Calculations on Fe2PtGa (space group F-43m) with r²SCAN yield a net magnetic moment of 1.39 μB per atom. Calculations on BaNiSn (space group P21/c) with r²SCAN yield a volume of 27.6 Å³ per atom. With r²SCAN, we obtain for La5PtGa2 (space group Pbam) a states at the Fermi level per eV per atom of its element (La 5d) of 1.09, a states at the Fermi level per eV per atom of its element (La 4f) of 0.13, a states at the Fermi level per eV per atom of its element (Pt 5d) of 0.18, a states at the Fermi level per eV per atom of its element (Ga 4s) of 0.028 and a states at the Fermi level per eV per atom of its element (Ga 4p) of 0.75. With r²SCAN, we obtain for CuSn (space group Cmcm) an absorption of a small sphere in water (400 to 700 nm) of 11 μm²/μm³ and an absorption of a small sphere in water (700 to 1350 nm) of 2.3 μm²/μm³. Calculations on YSc5Zn4 (space group P4/mmm) with r²SCAN yield a field gradient Vzz (Y) of -6.16 ×10²¹ V/m² and a field gradient's asymmetry (Y) of 0.00. Calculations on RbIrWO6 (space group Imma) with HSE06 yield a calculated band gap of 1.04 eV. Calculations on C6H8N2O2 (space group P21/c) with r2SCAN+rVV10 yield an elastic constant (C44) of 15.6 GPa, an elastic constant (C55) of 13.5 GPa, an elastic constant (C66) of 8.5 GPa, an elastic constant (C15) of 2.4 GPa, an elastic constant (C25) of 1.7 GPa and an elastic constant (C35) of 7.9 GPa. With r²SCAN, we obtain for Rh2PdZn3 (space group Cmmm) a field gradient Vzz (Rh) of -0.91 ×10²¹ V/m², a field gradient's asymmetry (Rh) of 0.04, a field gradient Vzz (Pd) of 1.84 ×10²¹ V/m², a field gradient's asymmetry (Pd) of 0.73, a quadrupole coupling size (Pd) of 29.3 MHz and a highest NQR line (Pd) of 8.11 MHz. Calculations on full-Heusler Fe2TiGe with HSE06 yield a calculated least direct gap of 1.79 eV and a calculated band gap with spin-orbit coupling of 1.75 eV. With r2SCAN+rVV10 shifted to the HSE06 gap, we obtain for C12H15NO2 (space group P21) an onset of direct absorption at 1 per μm of 5.29 eV, a calculated onset above band gap of 0.01 eV, an onset of direct absorption at 10 per μm of 5.34 eV, a direct absorption at 589 nm of 0.00 per μm and an efficiency of an ideal solar cell 0.5 μm thick by direct absorption of 0.0 %. Calculations on Ta4SiC2P (space group P-6m2) with r²SCAN yield a colour CIELAB (L*) of 79, a colour CIELAB (a*) of 0.00, a colour CIELAB (b*) of 5 and a colour CIELAB (C*) of 5. Calculations on NiRh2F11 (space group Iba2) with r2SCAN+U+rVV10 yield a hole mass (along a) of 6.0 m_e and a hole mass (along c) of 20 m_e. With r²SCAN, we obtain for Ag2Au5Sb (space group Cmmm) a mean interband ε2 from 800 to 2500 nm of 57. Calculations on MnInAlF6 (space group P312) with r2SCAN+U yield a net magnetic moment of 0.56 μB per atom. Calculations on La2Pd6Al (space group P-3m1) with r²SCAN yield an elastic constant (C11) of 191 GPa, an elastic constant (C12) of 84.6 GPa, an elastic constant (C13) of 85.3 GPa, an elastic constant (C33) of 155 GPa, an elastic constant (C44) of 29.8 GPa and an elastic constant (C14) of 8.5 GPa. Calculations on TaRh5In4 (space group P4/mmm) with r²SCAN yield an absorption of a small sphere in water (400 to 700 nm) of 17 μm²/μm³ and an absorption of a small sphere in water (700 to 1350 nm) of 5.6 μm²/μm³.